First-principles data

Zn2Cd2RbSb3 (P63/mmc)
functional: r²SCAN+rVV10
net moment: 0.00 μB/atom